DFT results

Compound & Symmetry & System & Functional & WF [eV] \\
\hline
GaRhFeZr & F4̄3m, cubic & (110) surface, 8.6 Å thick film & PBEsol & 4.29 \\
TaRh3 & P63/mmc & (0001) surface, 6.6 Å film & r2SCAN & 5.00 \\
SnInPd₄Ca₂ & - & film, in (101̄0) orientation,, t ≈ 8 Å, outermost Ca atoms replaced with Eu & HSE12s & 3.22 \\
MoW₉Ta₂ & P3̄m1, trigonal & (101̄0) surface, 7.8 Å thick film & HSE06 & 4.26 \\
IrSrSi & P4/nmm, tetragonal & (100) surface, 12.2 Å thick film & LDA & 3.40 \\
Zr₅CN₄ & Immm, orthorhombic & (010) surface, 6.9 Å thick film & r²SCAN+D3(BJ)-ATM & 2.38 \\
Au₄PtY₅ & P4/mmm, tetragonal & (101) surface, 10.4 Å thick film & PBEsol & 3.64 \\
Ni₂Co₆Fe & - & film, in (001) orientation,, around 10 Å in thickness, indices relative to the ordered structure's axes, outermost Co exchanged for Pt & LDA & 5.39 \\